* rhodium silicide (space group Pnma), (102) face, outer planes as cut: Si/Rh/Si/Rh at depths of 0.0/0.1/0.4/0.9 Å, axes: 5.6 × 3.1 × 6.4 Å: rev-vdW-DF2 (remark: not checked against measurements) surface energy 2.71 J/m²
* amorphous In-Ga-Zn oxide (In:Ga:Zn = 5:1:6), In atom (with a share of the trapped electrons; neighbours O at 2.14, 2.27, 2.34 and 2.42 Å; nearest metal Zn at 2.84 Å; 1.57 Å from the defect) at an O vacancy holding one H (charge -1; as H on metal; the missing O was bonded to 2 In and 2 Zn; nearest metals In at 1.6 Å, In at 1.9 Å, In at 2.5 Å, Zn at 2.5 Å and Zn at 2.8 Å): LAK on r2SCAN geometries (remark: such values missed their lab check, which had only other elements; a learned potential made the glass; it may ionize in a larger cell; metals trap two of the electrons, and in HSE06 such forms are almost never as stable as charge +1; includes a lasting rearrangement of the glass) quadrupole coupling C_Q of ¹¹⁵In -230 MHz, field-gradient asymmetry η 0.73
* Si(100)-(2×1), with one H on each dimer atom, etch step H2O2(g) → H2O (near the surface, with no covalent bond to it) + O (on its neighbour Si and the site's own Si), with the surface's Si-Si (the named bond) parted (the first reaction of H2O2 near the Si-Si back bond of (*Si)2SiF2; once the site has reacted with 1 HF), 1.18 nm² cell: RPBE//r2SCAN+rVV10 (remark: not checked against measurements) adsorption energy before reaction (negative if bound) 0.15 eV, reaction energy (from the separated reactants to the product) -4.52 eV
* amorphous HfO2 with 6.7 OH per nm², reaction [C4H9S]* + MoCl5 → Cl* + [C4H9S]MoCl4 at a full inhibitor layer of butanethiol (bound by BuSH + OH* → C4H9S* + H2O; 3.3 per nm²), 1.19 nm² cell, gas at 10 Pa: transition-state theory on rev-vdW-DF2//r2SCAN+rVV10 (remark: not checked against measurements; an unconfirmed saddle; one patch of a glass that a learned potential made; with estimated vibrations) Arrhenius activation energy of the reaction from the adsorbed state (400 °C) 0.46 eV, log10 of the rate constant of the reaction from the adsorbed state in s⁻¹ (400 °C) 9.7, log10 of the reaction probability per collision (400 °C) -0.1
* the reaction HCO* → CO* + H* on Si-terminated tetragonal MoSi2(112): r2SCAN+rVV10//rev-vdW-DF2 (remark: the same calculation in rev-vdW-DF2 missed its lab check) activation barrier from the adsorbed reactant 1.26 eV
* amorphous multicomponent oxide with In, Ga and Zn cations in a mole ratio of 1:2:1, O atom (bonded to 3 Ga and 1 Zn at 1.91 to 2.15 Å), defect-free, quenched sample 4: LAK on r2SCAN geometries (remark: such values missed their lab check; a learned potential made the glass) quadrupole coupling C_Q of ¹⁷O -3.01 MHz
* zinc-blende GeSi (space group F-43m), Nb on Ge's site, ordered model, charge +1, Nb relaxed off the site, no free-carrier scattering, 1e20 defects/cm³: r2SCAN + T-matrix and Boltzmann transport (remark: this method missed its lab check on dopants that give free carriers; the real, disordered material conducts heat much less well) mean phonon-defect scattering rate (0.5 THz) 0.035 ns⁻¹, mean phonon-defect scattering rate (1 THz) 0.61 ns⁻¹, mean phonon-defect scattering rate (1.5 THz) 4.0 ns⁻¹, mean phonon-defect scattering rate (2 THz) 23 ns⁻¹, mean phonon-defect scattering rate (3 THz) 83 ns⁻¹, mean phonon-defect scattering rate (4 THz) 69 ns⁻¹
* amorphous In-Ga-Zn oxide (In:Ga:Zn = 1:3:2), Ga atom (bonded to 5 O; 3.17 Å from the defect) at an O vacancy holding one H (charge -1; as H on metal; the missing O was bonded to 3 Ga; nearest metals Ga at 1.6 Å, Ga at 1.8 Å, Ga at 2.1 Å, Ga at 3.4 Å and Ga at 3.6 Å): r²SCAN (remark: not checked against measurements; a learned potential made the glass; metals trap two of the electrons, and in HSE06 such forms are almost never as stable as charge +1; without the cell's charged background, about 0.2 eV higher per unit of positive charge; with the core hole its sign may differ) initial-state Ga 1s binding-energy shift (relative to its element's mean in the defect-free film) -0.05 eV, initial-state Ga 1s binding-energy shift (relative to the same atom without the defect) -0.01 eV
* C-type yttrium oxide, substitutional Si on the O site: HSE06 (remark: an unsure finite-size correction; a charge may not be stable; the host's gap may be too narrow) transition level above valence band (+6/+5) 2.10 eV, transition level below conduction band (+6/+5) 3.55 eV
* single silicon solute atom on a substitutional site 4.3 Å below the (111) surface of rhodium: rev-vdW-DF2 height of Si above the clean surface's top atoms -4.36 Å, displacement of Si from the lattice site 0.02 Å, distance from Si to the nearest Rh 2.66 Å, Bader charge of Si 0.68 e, largest displacement of a host atom 0.03 Å
* bare alpha-Al2O3 (0001), C atom (in C3H5O2; bonded to 3 H and C) of reacted EtCOOH (split into C3H5O2 (on Al) and H (on O)), coverage 0.73 per nm²: HSE06 ΔSCF on r2SCAN+rVV10 geometries (remark: not checked against measurements; other products may be lower) core-level C 1s binding-energy shift (relative to C bonded to 3 H and C in gaseous EtCOOH) -0.60 eV
* N-for-O substitution in the TaN(001)/a-Al2O3/TaN(001) stack (excess O: 4.8 nm⁻²), 2.1 Å from the electrode's outer plane at interface 1, at a site bonded to 2 Al + 1 Ta, 8.0×10¹³ per cm²: GGA-PBEsol (remark: one site in one model; not checked against measurements) formation energy at the electrode's Fermi level (against N2 molecules and O2 molecules) 3.19 eV
* single oxygen vacancy co-decorated with H and F near the amorphous Al2O3/amorphous InGaZnO4 heterointerface, 0.2 Å into the amorphous InGaZnO4 from interface 1: r²SCAN (remark: one site in one model; a lower structure may be missing; not checked against measurements) binding energy (positive if bound) relative to a free H atom and a free F atom (charge +2 before and after) 8.26 eV, binding energy (positive if bound) relative to a free H atom and a free F atom (Fermi level at the VBM of amorphous InGaZnO4) 8.26 eV, binding energy (positive if bound) relative to a free H atom and a free F atom (Fermi level at mid-gap of amorphous InGaZnO4) 8.26 eV, binding energy (positive if bound) relative to a free H atom and a free F atom (Fermi level at the CBM of amorphous InGaZnO4) 8.26 eV
* an isolated pair of neutral B and P atoms, lowest electronic state found, classical scattering by the repulsive part of the potential, by centre-of-mass energy: scalar-relativistic CCSD(T) (remark: not checked against measurements) momentum-transfer cross section (at 100 eV) 1.78 Å², momentum-transfer cross section (at 300 eV) 0.860 Å², momentum-transfer cross section (at 1000 eV) 0.349 Å²
* PtAl (space group P2_13), Al_Pt antisite paired with an Pt interstitial, lowest such form found: r2SCAN + dilute-defect thermodynamics (remark: not checked against measurements) effective (Arrhenius) formation energy at 300 °C (stoichiometric crystal) 4.68 eV, effective (Arrhenius) formation energy at 300 °C (0.2 at.% excess Al) 3.46 eV, effective (Arrhenius) formation energy at 300 °C (0.2 at.% excess Pt) 5.45 eV
* bare Ge(100) slab with p(2×2) dimer buckling, O atom (bonded to 2 Ge of the surface) of reacted O2 (split into 2 × O (on Ge)), coverage 0.78 per nm²: PBEsol ΔSCF on r2SCAN+rVV10 geometries (remark: other products may be lower) core-level O 1s binding energy (from the vacuum level of the adsorbate-free surface, calibrated to one measured line) 534.66 eV